Simulation summary

hybrid DFT (HSE06) predicts that monoclinic Nb2 Pd1 Se5 Te1 [Cm, monoclinic] has a N(E) within ~0.4 eV of EF of 0.125 states/eV per atom.
mBEEF gives titanium substituting for vanadium in rhombohedral Cr1 V3 Zr2 [R3̄m, rhombohedral] (1 of 12 replaced) a N(E) within ~0.4 eV of EF of 1.355 states/eV per atom.
optB88-vdW gives tetragonal Ge4 La2 Rh3 Zn1 [P4̄m2, tetragonal] a N(E) within ~0.4 eV of EF of 0.616 states/eV per atom.
r²SCAN+SOC gives niobium substituting for titanium in trigonal C6 Mo3 Si2 Ti1 [P3m1, trigonal] (1 of 4 replaced) a N(E) within ~0.4 eV of EF of 0.433 states/eV per atom.
DFT-PBEsol predicts that orthorhombic Co5 Mn1 Ni4 [Pmmm, orthorhombic] (remark: doubtful) has a N(E) within ~0.4 eV of EF of 1.311 states/eV per atom, an electron spin polarization in an energy window around EF of -46.77 %, a polycrystalline shear modulus in the Voigt-Reuss-Hill approximation of 131.0 GPa, a Hill-averaged Young's modulus of 330.8 GPa, a max. atomic spin moment ms of 1.699 μ_B and a Poisson's ratio νH in the Hill approximation of 0.262.
r²SCAN+SOC gives rhenium substituting for silver in cubic Ag3 Pt1 [Pm3̄m, cubic] (1 of 24 replaced) a N(E) within ~0.4 eV of EF of 0.367 states/eV per atom.
BEEF-vdW gives a neutral tantalum-on-iridium antisite in orthorhombic C2 Ir1 Ta4 [Cmcm, orthorhombic] (42-atom supercell) a N(E) within ~0.4 eV of EF of 0.463 states/eV per atom.
DFT (r2SCAN) gives a neutral missing gallium atom (9-fold site) in monoclinic Ag1 Ga2 La2 [C2/m, monoclinic] (30-atom supercell) a N(E) within ~0.4 eV of EF of 0.762 states/eV per atom.